DFT results

Formula  Case  Functional  Remark  Result
free pair of neutral vanadium and zirconium atoms  head-on impact, CM-frame energies, lowest electronic state obtained  scalar-relativistic LDA  not checked against measurements  distance of closest approach (at 1 eV) 1.526 Å; distance of closest approach (at 3 eV) 1.483 Å; distance of closest approach (at 10 eV) 1.378 Å; distance of closest approach (at 30 eV) 1.224 Å; distance of closest approach (at 100 eV) 1.007 Å; distance of closest approach (at 300 eV) 0.798 Å
free pair of neutral copper and arsenic atoms  head-on impact, CM-frame energies, lowest electronic state obtained  scalar-relativistic Hartree-Fock  not checked against measurements  distance of closest approach (at 1000 eV) 0.569 Å; distance of closest approach (at 3000 eV) 0.396 Å
free pair of neutral silver and tantalum atoms  head-on impact, CM-frame energies, lowest electronic state obtained  scalar-relativistic r²SCAN  not checked against measurements  distance of closest approach (at 300 eV) 0.956 Å; distance of closest approach (at 1000 eV) 0.726 Å; distance of closest approach (at 3000 eV) 0.535 Å
free pair of neutral oxygen and tantalum atoms  head-on impact, CM-frame energies, lowest electronic state obtained  scalar-relativistic r²SCAN  not checked against measurements; lacks spin-orbit coupling, which matters here  distance of closest approach (at 1 eV) 1.289 Å; distance of closest approach (at 3 eV) 1.261 Å; distance of closest approach (at 10 eV) 1.185 Å; distance of closest approach (at 30 eV) 1.055 Å; distance of closest approach (at 100 eV) 0.861 Å
an isolated pair of neutral Mg and Pd atoms  lowest electronic state found, head-on collision, by centre-of-mass energy  scalar-relativistic Hartree-Fock  not checked against measurements  distance of closest approach (at 1000 eV) 0.511 Å; distance of closest approach (at 3000 eV) 0.3408 Å
free pair of neutral beryllium and manganese atoms  head-on impact, CM-frame energies, lowest electronic state obtained  scalar-relativistic Hartree-Fock  not checked against measurements  distance of closest approach (at 1 eV) 2.134 Å; distance of closest approach (at 3 eV) 1.773 Å; distance of closest approach (at 10 eV) 1.268 Å; distance of closest approach (at 30 eV) 0.929 Å; distance of closest approach (at 100 eV) 0.673 Å; distance of closest approach (at 300 eV) 0.4657 Å
system of two uncharged Cs atoms in free space  head-on impact, CM-frame energies, lowest electronic state obtained  scalar-relativistic ωB97M-V  not checked against measurements  distance of closest approach (at 1000 eV) 0.757 Å; distance of closest approach (at 3000 eV) 0.540 Å
free pair of neutral lithium and rhodium atoms  head-on impact, CM-frame energies, lowest electronic state obtained  scalar-relativistic MP2  not checked against measurements  distance of closest approach (at 1000 eV) 0.321 Å; distance of closest approach (at 3000 eV) 0.1881 Å
free pair of neutral calcium and titanium atoms  head-on impact, CM-frame energies, lowest electronic state obtained  scalar-relativistic MP2  not checked against measurements; less sure, as one determinant describes the pair poorly  distance of closest approach (at 3 eV) 1.908 Å
free pair of neutral nitrogen and chlorine atoms  head-on impact, CM-frame energies, lowest electronic state obtained  scalar-relativistic CCSD(T)  not checked against measurements  distance of closest approach (at 1000 eV) 0.323 Å; distance of closest approach (at 3000 eV) 0.1929 Å
an isolated pair of neutral Sn and Pb atoms  lowest electronic state found, head-on collision, by centre-of-mass energy  scalar-relativistic r²SCAN  not checked against measurements; lacks spin-orbit coupling, which matters here  distance of closest approach (at 1 eV) 2.113 Å; distance of closest approach (at 3 eV) 2.004 Å; distance of closest approach (at 10 eV) 1.797 Å; distance of closest approach (at 30 eV) 1.561 Å; distance of closest approach (at 100 eV) 1.285 Å
free pair of neutral chlorine and krypton atoms  head-on impact, CM-frame energies, lowest electronic state obtained  scalar-relativistic ωB97M-V  not checked against measurements  distance of closest approach (at 1 eV) 2.264 Å; distance of closest approach (at 3 eV) 2.000 Å; distance of closest approach (at 10 eV) 1.677 Å; distance of closest approach (at 30 eV) 1.361 Å; distance of closest approach (at 100 eV) 1.056 Å; distance of closest approach (at 300 eV) 0.780 Å
an isolated pair of neutral Sb and Ba atoms  lowest electronic state found, head-on collision, by centre-of-mass energy  scalar-relativistic LDA  not checked against measurements  distance of closest approach (at 1 eV) 2.230 Å; distance of closest approach (at 3 eV) 2.121 Å; distance of closest approach (at 10 eV) 1.904 Å; distance of closest approach (at 30 eV) 1.634 Å; distance of closest approach (at 100 eV) 1.305 Å; distance of closest approach (at 300 eV) 1.016 Å
an isolated pair of neutral O and Ir atoms  lowest electronic state found, head-on collision, by centre-of-mass energy  scalar-relativistic MP2  not checked against measurements; lacks spin-orbit coupling, which matters here  distance of closest approach (at 1 eV) 1.318 Å; distance of closest approach (at 3 eV) 1.284 Å; distance of closest approach (at 10 eV) 1.200 Å; distance of closest approach (at 30 eV) 1.066 Å; distance of closest approach (at 100 eV) 0.870 Å
free pair of neutral chlorine and germanium atoms  head-on impact, CM-frame energies, lowest electronic state obtained  scalar-relativistic r²SCAN  not checked against measurements  distance of closest approach (at 1000 eV) 0.511 Å; distance of closest approach (at 3000 eV) 0.3383 Å
free pair of neutral aluminum and vanadium atoms  head-on impact, CM-frame energies, lowest electronic state obtained  scalar-relativistic LDA  not checked against measurements  distance of closest approach (at 1000 eV) 0.4291 Å; distance of closest approach (at 3000 eV) 0.2782 Å
free pair of neutral zinc and tungsten atoms  head-on impact, CM-frame energies, lowest electronic state obtained  scalar-relativistic MP2  not checked against measurements; lacks spin-orbit coupling, which matters here; less sure, as one determinant describes the pair poorly  distance of closest approach (at 10 eV) 1.646 Å
an isolated pair of neutral F and Cs atoms  lowest electronic state found, head-on collision, by centre-of-mass energy  scalar-relativistic r²SCAN  not checked against measurements  distance of closest approach (at 1000 eV) 0.4928 Å; distance of closest approach (at 3000 eV) 0.3252 Å
an isolated pair of neutral Y and Tc atoms  lowest electronic state found, head-on collision, by centre-of-mass energy  scalar-relativistic LDA  not checked against measurements  distance of closest approach (at 1 eV) 1.637 Å; distance of closest approach (at 3 eV) 1.590 Å; distance of closest approach (at 10 eV) 1.487 Å; distance of closest approach (at 30 eV) 1.333 Å; distance of closest approach (at 100 eV) 1.114 Å; distance of closest approach (at 300 eV) 0.900 Å
free pair of neutral nitrogen and phosphorus atoms  head-on impact, CM-frame energies, lowest electronic state obtained  scalar-relativistic Hartree-Fock  not checked against measurements  distance of closest approach (at 1 eV) 1.235 Å; distance of closest approach (at 3 eV) 1.190 Å; distance of closest approach (at 10 eV) 1.086 Å; distance of closest approach (at 30 eV) 0.944 Å; distance of closest approach (at 100 eV) 0.729 Å; distance of closest approach (at 300 eV) 0.4954 Å
an isolated pair of neutral As and Pt atoms  lowest electronic state found, head-on collision, by centre-of-mass energy  scalar-relativistic ωB97M-V  not checked against measurements  distance of closest approach (at 300 eV) 0.919 Å; distance of closest approach (at 1000 eV) 0.680 Å; distance of closest approach (at 3000 eV) 0.503 Å
free pair of neutral lithium and argon atoms  head-on impact, CM-frame energies, lowest electronic state obtained  scalar-relativistic LDA  not checked against measurements  distance of closest approach (at 1000 eV) 0.2372 Å; distance of closest approach (at 3000 eV) 0.1242 Å
an isolated pair of neutral C and Tc atoms  lowest electronic state found, head-on collision, by centre-of-mass energy  scalar-relativistic Hartree-Fock  not checked against measurements  distance of closest approach (at 1 eV) 1.374 Å; distance of closest approach (at 3 eV) 1.305 Å; distance of closest approach (at 10 eV) 1.173 Å; distance of closest approach (at 30 eV) 1.011 Å; distance of closest approach (at 100 eV) 0.808 Å; distance of closest approach (at 300 eV) 0.608 Å
free pair of neutral gallium and lutetium atoms  head-on impact, CM-frame energies, lowest electronic state obtained  scalar-relativistic r²SCAN  not checked against measurements  distance of closest approach (at 1000 eV) 0.655 Å; distance of closest approach (at 3000 eV) 0.4789 Å
free pair of neutral nitrogen and calcium atoms  head-on impact, CM-frame energies, lowest electronic state obtained  scalar-relativistic ωB97M-V  not checked against measurements  distance of closest approach (at 1 eV) 1.485 Å; distance of closest approach (at 3 eV) 1.368 Å; distance of closest approach (at 10 eV) 1.158 Å; distance of closest approach (at 30 eV) 0.951 Å; distance of closest approach (at 100 eV) 0.737 Å; distance of closest approach (at 1000 eV) 0.3383 Å
free pair of neutral hydrogen and fluorine atoms  head-on impact, CM-frame energies, lowest electronic state obtained  scalar-relativistic ωB97M-V  not checked against measurements  distance of closest approach (at 1 eV) 0.609 Å; distance of closest approach (at 3 eV) 0.582 Å; distance of closest approach (at 10 eV) 0.519 Å; distance of closest approach (at 30 eV) 0.4233 Å; distance of closest approach (at 100 eV) 0.2944 Å; distance of closest approach (at 300 eV) 0.1784 Å
an isolated pair of neutral O and Y atoms  lowest electronic state found, head-on collision, by centre-of-mass energy  scalar-relativistic Hartree-Fock  not checked against measurements  distance of closest approach (at 1 eV) 1.391 Å; distance of closest approach (at 3 eV) 1.339 Å; distance of closest approach (at 10 eV) 1.220 Å; distance of closest approach (at 30 eV) 1.053 Å; distance of closest approach (at 100 eV) 0.845 Å; distance of closest approach (at 300 eV) 0.646 Å
free pair of neutral rubidium and rhenium atoms  head-on impact, CM-frame energies, lowest electronic state obtained  scalar-relativistic CCSD(T)  not checked against measurements  distance of closest approach (at 300 eV) 0.942 Å; distance of closest approach (at 1000 eV) 0.694 Å
free pair of neutral selenium and ruthenium atoms  head-on impact, CM-frame energies, lowest electronic state obtained  scalar-relativistic CCSD(T)  not checked against measurements  distance of closest approach (at 1000 eV) 0.632 Å; distance of closest approach (at 3000 eV) 0.457 Å
an isolated pair of neutral Na and Ta atoms  lowest electronic state found, head-on collision, by centre-of-mass energy  scalar-relativistic MP2  not checked against measurements; lacks spin-orbit coupling, which matters here; less sure, as one determinant describes the pair poorly  distance of closest approach (at 1 eV) 2.199 Å; distance of closest approach (at 3 eV) 1.910 Å; distance of closest approach (at 10 eV) 1.557 Å
free pair of neutral vanadium and chromium atoms  head-on impact, CM-frame energies, lowest electronic state obtained  scalar-relativistic PBE0  not checked against measurements  distance of closest approach (at 1000 eV) 0.504 Å; distance of closest approach (at 3000 eV) 0.3378 Å
free pair of neutral magnesium and silicon atoms  head-on impact, CM-frame energies, lowest electronic state obtained  scalar-relativistic Hartree-Fock  not checked against measurements  distance of closest approach (at 1000 eV) 0.3665 Å; distance of closest approach (at 3000 eV) 0.2253 Å